Calculated properties

- trigonal GeGaAsTe [P3m1, No. 156]: HSE06+D3(BJ) calculated energy gap 0.42 eV
- MgCu2SnTe3Se [Cm]: HSE06 calculated energy gap 0.93 eV